Simulation summary

With r2SCAN, we obtain for a (01-15)-oriented Ba2CaC6O6N6 surface (R-3, #148) (top layer O, then O and N) a surface energy of 0.43 J/m². Calculations on a (10-11)-oriented β-quartz SiO2 surface (top layer O, then Si) with r2SCAN yield a surface energy of 1.18 J/m². Experimentally, SiO2 (quartz, P3121) has a surface energy of 0.5 J/m² (single crystal, (10-11) face). With r2SCAN, we obtain for the (10-12) surface of HfCuGa (P63/mmc) (ending in CuGa over 2 Hf) a surface energy of 1.68 J/m². With r2SCAN, we obtain for a (001)-oriented CoAl2Si2 surface (C2/m, #12) (top layer Si, then Al) a surface energy of 0.76 J/m². With r2SCAN, we obtain for a (110)-oriented L12 Ti3Hg surface (top layer a half layer of TiHg, then 2 Ti) a surface energy of 2.07 J/m². With r2SCAN+rVV10, we obtain for a (001)-oriented Sr2CaSbN surface (P4/mmm, #123) (top layer a half layer of Sr2N, then CaSb) a surface energy of 1.06 J/m². With r2SCAN, we obtain for a (001)-oriented AgTaF6 surface (P42/mcm, #132) (top layer a half layer of Ag, then 2 F) a surface energy of 0.20 J/m². Calculations on a (111)-oriented ScAgInSn surface (Pmmm, #47) (top layer ScAgInSn, then ScAgInSn) with r2SCAN yield a surface energy of 0.85 J/m². With r2SCAN+rVV10, we obtain for a (010)-oriented Ba3Zn2P4 surface (C2/m, #12) (top layer Ba3Zn2P4, then Ba3Zn2P4) a surface energy of 0.91 J/m². With r2SCAN, we obtain for a (210)-oriented HoPdAs surface (Pnma, #62) (top layer As, then Ho) a surface energy of 0.96 J/m². Calculations on a (0001)-oriented Sc2C surface (P-3m1, #164) (top layer Sc, then C) with r2SCAN yield a surface energy of 1.01 J/m². Calculations on the (100) surface of TiNbFe4 (F-43m) (ending in half a plane of Ti over 2 Fe) with r2SCAN yield a surface energy of 2.73 J/m². Calculations on a (001)-oriented Y2Hf2N3 surface (C2/m, #12) (top layer Hf, then N) with r2SCAN yield a surface energy of 1.80 J/m². Calculations on a (100)-oriented orthorhombic SiSe2 surface (top layer Se, then Si) with r2SCAN+rVV10 yield a surface energy of 0.14 J/m². With r2SCAN, we obtain for a (101)-oriented YCu2 surface (Imma, #74) (top layer 2 Cu, then Y) a surface energy of 1.54 J/m². With r2SCAN, we obtain for a (12-1)-oriented Ca2TiNbO6 surface (P21/m, #11) (top layer 4 O, then O) a surface energy of 1.29 J/m².